{"formula": "hexagonal W₂Co₃Si", "sg": "P6₃/mmc, #194", "case": "(112̄0) facet, slab: large", "xc": "r²SCAN", "adsorption energy of H2O by r2SCAN [eV]": -0.86, "adsorption energy of NH3 by r2SCAN [eV]": -1.28, "adsorption energy of H2O less that of NH3 by r2SCAN [eV]": 0.42}
{"formula": "orthorhombic CuPt₃O₄", "sg": "Cmmm, #65", "case": "(201) facet, slab: large", "xc": "r²SCAN", "adsorption energy of H2O by r2SCAN [eV]": -1.24, "adsorption energy of NH3 by r2SCAN [eV]": -2.02, "adsorption energy of H2O less that of NH3 by r2SCAN [eV]": 0.78}
{"formula": "orthorhombic Ni₃Ir₃B₅", "sg": "Cmcm, #63", "case": "(106) facet, slab: large", "xc": "r²SCAN", "adsorption energy of H2O by r2SCAN [eV]": -0.68, "adsorption energy of NH3 by r2SCAN [eV]": -1.03, "adsorption energy of H2O less that of NH3 by r2SCAN [eV]": 0.36}
{"formula": "WMo14", "sg": "I4/m", "case": "slab: large", "xc": "r²SCAN", "adsorption energy of H2O by r2SCAN [eV]": -0.67, "adsorption energy of NH3 by r2SCAN [eV]": -1.06, "adsorption energy of H2O less that of NH3 by r2SCAN [eV]": 0.39}